* diffusion of F atoms along the Σ5 (210) symmetric tilt grain boundary ([001] tilt axis) in bcc W: DFT (PBEsol) (remark: the same calculation in r2SCAN missed its lab check) migration barrier of the interstitial F (along [001]) 0.58 eV, migration barrier of the interstitial F (along [1-20]) 2.06 eV